KIrSe2 (R-3m) by PET-OMAD-S (machine-learned potential) -> volume per atom 22.2 A^3/atom
LiCdPTe4 (I-4), -2.4% uniaxial strain along [110] by HSE -> lowest optical phonon frequency at Γ (imaginary shown as negative) 27.58 cm⁻¹